First-principles data

| compound | case | theory | remark | electron Schottky barrier height with polarization pointing away from the interface [eV] | electron injection barrier at the electrode to which the polarization points [eV] | p-type Schottky barrier with polarisation pointing away from the interface [eV] | hole barrier height for polarization directed toward the interface [eV] |
|---|---|---|---|---|---|---|---|
| (001)-oriented polar orthorhombic HfO2 (space group Pca2_1) between short-circuited zirconium-terminated ZrN(111) electrodes | d = 8 cation planes, B1-phase ZrN strained to be commensurate with the film, one domain, abrupt junctions, P referred to the cubic fluorite parent phase | PBEsol on r2SCAN+rVV10 geometries | the same calculation in HSE06 missed its lab check; the electrode is strained by up to 6.9% | 1.00 | 0.58 | 3.34 | 3.77 |
| a shorted capacitor of polar (Pca21) Hf0.5Zr0.5O2 (111) between Ni(111) electrodes | 6 cation planes thick, ordered alloy, fcc Ni strained to fit the film, abrupt single-domain model, polarization counted from cubic fluorite | PBEsol with a finer k-mesh on r2SCAN+rVV10 geometries | the same calculation in HSE06 missed its lab check | 1.45 | 1.50 | 2.57 | 2.52 |
| a shorted capacitor of polar (Pca21) Hf0.5Zr0.5O2 (001) between Ti-ended TiN(111) electrodes | 8 cation planes thick, ordered alloy, rock-salt TiN strained to fit the film, abrupt single-domain model, polarization counted from cubic fluorite, with 1/2 O removed for each outermost cation at its top interface, polarized toward the top interface | PBEsol with a finer k-mesh on r2SCAN+rVV10 geometries | the same calculation in HSE06 missed its lab check; the film became distorted at an interface | 0.70 | 0.53 | 3.32 | 3.49 |
| shorted MIM capacitor with a wurtzite AlN(0001) dielectric and Al(111) electrodes | single-domain film of 6 cation layers, abrupt interfaces, fcc-Al coherently strained to the film | HSE06 band edges on the r2SCAN+rVV10 line-up | this method missed its lab check; the film is so thin that its interfaces distort its middle; an electrode reconstructed | 2.35 | 2.45 | 3.32 | 3.22 |
| shorted capacitor of polar (Pca21) Hf0.5Zr0.5O2 (001) on W(110) and under Mo(110) | 8 cation planes thick, ordered alloy, bcc W and bcc Mo strained to fit the film, abrupt single-domain model, polarization counted from cubic fluorite, polarized toward the top interface | TASK on r2SCAN+rVV10 geometries | the same calculation in HSE06 missed its lab check | 1.87 | 1.74 | 3.47 | 3.60 |
| slab of hexagonal wurtzite AlN(0001) in contact on both sides with the Ti-terminated surface of short-circuited TiB2(0001) electrodes | 8-cation-plane slab, TiB2 in the AlB2 structure epitaxially strained to the slab, atomically abrupt contacts, no domain walls | PBEsol on r2SCAN+rVV10 geometries | the same calculation in HSE06 missed its lab check | 0.37 | 2.24 | 3.90 | 2.03 |
| (001)-oriented SrRuO3/P4mm-PbTiO3/SrRuO3 heterostructure with SrO-terminated electrodes under short-circuit boundary conditions | 17 cation planes thick, ending in TiO2, cubic perovskite SrRuO3 strained to fit the film, abrupt single-domain model, with Zr in place of all the outermost cations at its top interface, polarized away from the top interface | RPBE on r2SCAN+rVV10 geometries | the same calculation in HSE06 missed its lab check; sensitive to spin; carriers spilled into the film in r2SCAN+rVV10, so barriers and fields reflect a pinned band edge, not the interface | 0.79 | -0.33 | 0.93 | 2.05 |
| short-circuited Ir/BaTiO3/Ir heterostructure (tetragonal P4mm film, all layers (001)-oriented) | 17 cation planes thick, ending in BaO, fcc Ir strained to fit the film, abrupt single-domain model | PBEsol on r2SCAN+rVV10 geometries | the same calculation in HSE06 missed its lab check; carriers spilled into the film in r2SCAN+rVV10, so barriers and fields reflect a pinned band edge, not the interface | -0.30 | 0.60 | 2.14 | 1.24 |
| a shorted capacitor of wurtzite Al0.67Sc0.33N (0001) between Al(111) electrodes | 8 cation planes thick, ordered alloy with zigzag chains of the rarer cation, fcc Al strained to fit the film, abrupt single-domain model, with 1/3 N removed for each outermost cation at its top interface, polarized away from the top interface | PBEsol with a finer k-mesh on r2SCAN+rVV10 geometries | the same calculation in HSE06 missed its lab check | 0.54 | 0.85 | 2.28 | 1.97 |
| a shorted capacitor of polar (Pca21) HfO2 (001) between Si-ended WSi2(001) electrodes | 8 cation planes thick, tetragonal WSi2 strained to fit the film, abrupt single-domain model, polarization counted from cubic fluorite | PBEsol with a finer k-mesh on r2SCAN+rVV10 geometries | the same calculation in HSE06 missed its lab check | 1.62 | 2.24 | 2.82 | 2.20 |
| polar Pca2_1 Hf0.5Zr0.5O2(111) slab between the (0001) faces of two ruthenium electrodes shorted together | film thickness 6 cation planes, ordered cation arrangement, misfit strain taken up by hcp Ru, sharp interfaces, no domain walls, P measured from cubic fluorite, O-rich upper interface (+1/2 per outermost cation), P toward the lower interface | r2SCAN+rVV10 | the same calculation in HSE06 missed its lab check | 2.33 | 2.06 | 2.25 | 2.51 |
| slab of hexagonal wurtzite Al0.75Sc0.25N(0001) in contact on both sides with the B-terminated surface of short-circuited TiB2(0001) electrodes | single-domain ordered alloy film of 8 cation planes, less abundant cation in zigzag chains, atomically sharp contacts to AlB2-type TiB2 strained to the film | LDA on r2SCAN+rVV10 geometries | the same calculation in HSE06 missed its lab check; the electrode is strained by up to 6.8% | 1.08 | 2.28 | 2.62 | 1.43 |